DFT results

Hf(NEtMe)4 adsorbed on amorphous SiO2 with 2.1 OSiMe3 and 2.1 OH per nm², adsorbed as the whole molecule, 0.69 per square nanometre / r2SCAN+rVV10 (remark: not checked against measurements; one small patch, and a learned potential made the glass; the surface is metastable, as it has a lower form) / adsorption energy (negative if bound) -0.96 eV
Ir(111), with a quarter layer of O in fcc hollows (2×2), etch step *Ir + *OH + HF(g) → *Ir-F + H2O(g) (HF turning OH into H2O; once the site has reacted with 1 HF), surface area of 1.02 nm² per cell / rev-vdW-DF2//r2SCAN+rVV10 (remark: not checked against measurements; no saddle was found) / overall barrier (largest rise from any state to a later one, desorption included) 1.24 eV
amorphous In-Ga oxide (In:Ga = 1:2), O atom (neighbours Ga at 1.83 Å (which has 4 O), Ga at 1.90 Å (3 O), Ga at 1.94 Å (5 O); 2.32 Å from the defect) at an O vacancy holding two H (charge +1; as H2; the missing O was bonded to 4 Ga; nearest metals Ga at 1.9 Å, Ga at 2.2 Å, Ga at 2.3 Å, Ga at 2.3 Å and Ga at 3.3 Å) / DFT-r2SCAN (remark: a learned potential made the glass; this form is never the stable one in HSE06) / net s spin on the atom (in its PAW sphere) 0.004 electrons / net p spin on the atom (in its PAW sphere) 0.054 electrons
fluorinated wurtzite ZnO(0001) (5.6 bridging F/nm²) after adsorption of 7.4 HF/nm², reaction HF(g) → HF(surface, split or whole), surface area of 1.08 nm² per cell / rev-vdW-DF2//r2SCAN+rVV10 (remark: not checked against measurements; a rebuilt layer, which a real surface needn't reach; the polar slab has an unscreened field) / mean reaction energy (from zero up to this coverage) -1.18 eV / mean reaction energy (from 5.6 per nm² up to this coverage) -0.62 eV
freestanding ZrO2 membrane with (110) faces and 4 cation layers, derived from the tetragonal P42/nmc polymorph, indices based on a 3.6 × 3.6 × 5.2 Å unit cell, F substituted for 2 O per 26 Å² on each face, 2 F per O removed / r2SCAN+rVV10 (remark: not checked against measurements; the film left that phase as it relaxed, and what it became depends on the search) / mean bond length in cation layer 1 (counted from the surface, mean of both faces) 2.092 Å / mean bond length in cation layer 2 (counted from the surface, mean of both faces) 2.126 Å
pristine C54 TiSi2(001), C atom (in C4H10Ga; bonded to 3 H and C; one of 2 alike) of reacted GaEt3 (split into C4H10Ga (on Si and Ti) and C2H5 (on Si and Ti)), adsorbate coverage of 0.64 per nm² / RPBE ΔSCF on r2SCAN+rVV10 geometries (remark: its lab check passed, but had no case like this; the thin slab distorts; the surface is metastable, as it has a lower form; other products may be lower) / core-level C 1s binding energy (from the Fermi level, calibrated to one measured line) 285.28 eV
4H-silicon carbide, Fe in an interstitial position, 4H polytype, charge 0, spin 1, about C3v symmetry, nucleus: Si with 4 C at 1.81 to 1.89 Å, 3.86 Å from the atom with the most spin, mean of 3 alike / r2SCAN on HSE06 geometries (remark: the isotropic part lacks core polarization) / isotropic ²⁹Si hyperfine coupling a -12.9 MHz / axial ²⁹Si hyperfine coupling b (A∥ = a + 2b) -1.25 MHz
dissociative attachment process e + PHCl2 → Cl⁻ + PHCl in the gas phase / B2GP-PLYP-D3(BJ)//ωB97X-D3(BJ) (remark: not checked against measurements) / thermochemical threshold energy at 0 K -0.28 eV
gaseous [AlH2I]2 / PBE0-D3(BJ) / shortest Al-H distance (centre to ligand) 1.566 Å / longest Al-H distance (centre to ligand) 1.737 Å / Al-I distance (centre to ligand) 2.470 Å / intrinsic atomic orbital charge on the central Al 0.61 e / Bader charge on the central Al 2.24 e / distance between the two central atoms 2.585 Å
conversion of adsorbed Mo(CO)6 and adsorbed oxygen into adsorbed Mo(CO)5 and adsorbed CO2 on Mo(111) / optB88-vdW//rev-vdW-DF2 (remark: this method puts whole depositions too far uphill) / reaction energy (each species adsorbed separately) -0.43 eV
the gas-phase ion-pair formation e⁻ + SiMe2Cl2 → SiMe2Cl⁺ + Cl⁻ + e⁻ / ωB97M-V//ωB97X-D3(BJ) (remark: not checked against measurements) / thermochemical threshold energy at 0 K 8.01 eV
gaseous Ni(CO)3(PF3)⁺, doublet, cation of: tricarbonyl(trifluorophosphine)nickel / ωB97X-D3(BJ) / zero-point energy 0.912 eV
TaPt3 (P2_1/m, No. 11), structure optimized with r2SCAN, axes chosen so that c > b > a / r2SCAN + SOC + Boltzmann transport with a constant relaxation time (remark: the same calculation in r2SCAN missed its lab check on Hall coefficients for a constant mean free path; a component's sign depends on the scattering that is assumed; so anisotropic that a polycrystal's value can lie far from the mean) / ordinary weak-field Hall coefficient at 295 K (negative if electron-like) (averaged over directions) -0.411 ×10⁻¹⁰ m³/C
bare monoclinic WO3(001) substrate, ordered monolayer of the carboxylic acid C5H10O2 (R-COOH → RCOO* + H*, R = butyl, H* on a surface anion), 1.84 molecules/nm², 1 per cell / rev-vdW-DF2 (remark: this kind of calculation missed its lab check; such changes were mostly too negative; protons moved, so the layer isn't quite the equation's product) / change in work function on coating (the step in the vacuum level, with no band bending) -1.41 eV
amorphous InZnO_x (In/Zn = 1/2), In atom (bonded to 6 O at 2.08 to 2.37 Å), undefected host, quenched structure no. 2 / DFT-r2SCAN (remark: such values missed their lab check, which had only other elements; a learned potential made the glass) / quadrupole coupling C_Q of ¹¹⁵In 255 MHz / field-gradient asymmetry η 0.80
tetragonal (P42/nmc) HfO2 with Mg on 9.38% of the cation sites and compensating vacancies on 4.69% of the O sites, stress-free, one quasi-random Hf29Mg3O61 cell / DFT-r2SCAN (remark: the same calculation in r2SCAN+rVV10 missed its lab check; the tetragonal cell is distorted, and is tetragonal only on average; nearer to cubic than to tetragonal) / energy relative to the polar Pca21 phase -21.5 meV per formula unit